Calculated properties

PaHg3Cl6 (space group C2/m)
functional: r2SCAN+rVV10
Fermi-level density of states g(EF) in the presence of SOC: 0.08 per eV per atom